Computed values

Crystal; Symmetry; Method; Magnetic moment [μB per atom]
Li2Be2SbAs; P3m1; r²SCAN; 0.0
Y₆C₃I₇; Cm, no. 8; GGA-PBE; 0.0
Li₂Sb; P-62m, no. 189; GGA-PBEsol; 0.0
PdAsPo; P2₁3, no. 198; r²SCAN+rVV10; 0.0
scheelite-type rubidium pertechnetate; -; r²SCAN; 0.0
Sc₂O₂S (scandium oxysulfide); P-3m1, no. 164; r²SCAN; 0.0
Li4H3F; P3m1; HSE; 0.0
CsLiHf2S5; C2/m; r²SCAN+rVV10; 0.0
RhTe (rhodium monotelluride); Pm-3m, no. 221; GGA-PBEsol; 0.0
KNaSb₂S₄; P2/c, no. 13; r²SCAN+rVV10; 0.0
Rb₂CuIrF₆; Fm-3m, no. 225; r²SCAN+rVV10; 0.0
ZrO(SO4); C2/c; r²SCAN+D4; 0.0
Nb₃N₄; I-4m2, no. 119; r²SCAN; 0.0
Mg₂GeO₄ (magnesium orthogermanate); Imma, no. 74; HSE; 0.0
CaPtH5; Immm; r²SCAN; 0.0
LuCoSi; Pnma; r²SCAN; 0.0
Pt₂SbTe; P-6m2, no. 187; r²SCAN+rVV10; 0.0
Cs₂RhTlH₆; Fm-3m, no. 225; HSE; 0.0
Ta₂BCl₂; P-3m1, no. 164; r²SCAN+rVV10; 0.0
hexagonal lanthanum hydroxide; -; HSE; 0.0
LaSbTe; I4/mmm; r²SCAN+rVV10; 0.0
NH4BeF3; P21/c; r²SCAN+D3; 0.0
BaSrMg₂S₄; Cm, no. 8; r²SCAN; 0.0
SrSn2As2; P-3m1; r²SCAN; 0.0
RbBrF₂; C2/m, no. 12; r²SCAN+rVV10; 0.0
RbTlO(CO₃); Pm, no. 6; r²SCAN; 0.0
ZrTiAs; I4/mmm, no. 139; r²SCAN+rVV10; 0.0
CsLiSn₂; R-3m, no. 166; r²SCAN; 0.0
Bi2ClF5; Cm; vdW-DF-cx; 0.0
NaNH₂ (sodium amide); Pmmn, no. 59; r²SCAN+D3; 0.0
KHgSb; P6₃/mmc, no. 194; optB86b-vdW; 0.0
RbKCl₂; Fm-3m, no. 225; r²SCAN+rVV10; 0.0